Calculated properties

OrbMol (a learned potential, on PBE0 structures) predicts that the elimination of COF₂ from F₃Si-OCF₃ has an energy barrier of 1.380 eV and an E(products) − E(reactants) of -0.124 eV. OrbMol (a learned potential, on PBE0 structures) predicts that ClH₂Si–Cl bond insertion by SiCl₂ has a dissociation energy of the complex back to reactants of 14.24 kJ mol⁻¹, an E(TS) − E(separated reactants) for insertion of 47.81 kJ mol⁻¹ and a ΔEr of -124.29 kJ mol⁻¹.